Calculations on NbTaCr in Imma with MACE-MPA-0 (machine-learned potential) yield a formation energy of 0.09 eV per atom.
With DFT (PBEsol), we obtain for Pb$_{2}$Cu$_{2}$ScCa in No. 164 a formation energy of -0.33 eV per atom.
With DFT (r2SCAN), we obtain for AlInCu$_{2}$O$_{4}$ in No. 12 a formation energy of -1.78 eV per atom.
Calculations on GaAl$_{3}$S$_{3}$Se$_{3}$ in No. 146 with hybrid DFT (HSE06) yield a formation energy of -0.90 eV per atom.
Calculations on SnBa$_{6}$S$_{8}$ in No. 225 with SCAN (remark: doubtful: it includes the strain energy of another functional's geometry) yield a formation energy of -2.01 eV per atom.
Calculations on Ba4PbO5 in I4 with DFT (PBEsol) yield a formation energy of -2.32 eV per atom.
With DFT-LDA, we obtain for GaB$_{4}$P$_{4}$Sb in No. 82 (remark: doubtful: it includes the strain energy of another functional's geometry) a formation energy of -0.19 eV per atom.
With DFT (PBEsol), we obtain for Sn$_{2}$MoNb$_{5}$ in No. 115 a formation energy of -0.22 eV per atom.
With DFT (PBEsol), we obtain for Al5N2As2Sb in R3m a formation energy of -0.30 eV per atom.
With hybrid DFT (HSE06), we obtain for Ga$_{2}$InSc$_{2}$N$_{5}$ in No. 107 a formation energy of -0.73 eV per atom.
With DFT (PBEsol), we obtain for Au$_{2}$K$_{2}$I$_{3}$Cl in No. 8 a formation energy of -0.87 eV per atom.
With r2SCAN+D3(BJ)-ATM, we obtain for hafnium tritelluride in No. 11 a formation energy of -0.73 eV per atom.
With SOGGA, we obtain for In$_{2}$Al$_{2}$P$_{2}$AsSb in No. 1 a formation energy of -0.21 eV per atom.
With DFT-LDA, we obtain for Cd2GeSiN4 in I-4 a formation energy of -0.59 eV per atom.
With DFT (r2SCAN), we obtain for Y$_{4}$TeSe$_{3}$F$_{4}$ in No. 8 a formation energy of -3.10 eV per atom.
With DFT-LDA, we obtain for VZrO$_{4}$ in No. 7 (remark: doubtful: it includes the strain energy of another functional's geometry) a formation energy of -3.42 eV per atom.
With DFT (r2SCAN), we obtain for IrBa in No. 194 (remark: doubtful: two programs disagree under PBEsol) a formation energy of -0.32 eV per atom.
Calculations on Cd4Se3Te in Pmmm with optB88-vdW (remark: doubtful: it includes the strain energy of another functional's geometry) yield a formation energy of -0.44 eV per atom.
With SevenNet-0 (machine-learned potential), we obtain for LaSF in R-3m a formation energy of -3.05 eV per atom.
With DFT (PBEsol), we obtain for Ge$_{2}$Al$_{3}$GaO$_{8}$ in No. 1 a formation energy of -2.24 eV per atom.
With PET-OMat-S+D3(BJ) (machine-learned potential), we obtain for RhCuNa$_{2}$Cl$_{6}$ in No. 146 (remark: doubtful: it relaxed to a cell whose proportions differ from the given one's by over 8%) a formation energy of -1.28 eV per atom.
Calculations on HfVSnS6 in R3 with DFT (r2SCAN) (remark: doubtful: it includes the strain energy of another functional's geometry) yield a formation energy of -1.00 eV per atom.
Calculations on Pt$_{3}$IrMo$_{4}$ in No. 38 with DFT (r2SCAN) yield a formation energy of -0.36 eV per atom.
With MACE-MPA-0 (machine-learned potential), we obtain for SrBa$_{2}$O$_{3}$ in No. 63 a formation energy of -2.63 eV per atom.